Computed values

Q: What does r²SCAN on r²SCAN+rVV10 geometries give for a surface Ti atom (bonded to 8 Si, and to Cl and Ta of the adsorbate; level with the adsorbate-free surface's top heavy atom; one of 2 alike) beside intact adsorbed TaCl5 on clean (001)-oriented C54 TiSi₂ surface (coverage 0.64 per nm²) (remark: the thin slab distorts; the surface is metastable, as it has a lower form; at best metastable, as a reacted form is lower)?
A: The Q_Bader of Ti (ground state) is 1.34 e and the atoms-in-molecules (AIM) charge on Ti with the core vacancy present and its charge counted is 0.93 e.

Q: What does HSE06 on r²SCAN+rVV10 geometries give for polar orthorhombic HfO₂ with Ce substituting for 6.25% of the cations ((001) film at -2% biaxial strain, one quasi-random Hf30Ce2O64 cell) (remark: not checked against measurements)?
A: The calculated energy gap (counting any defect levels) is 4.15 eV.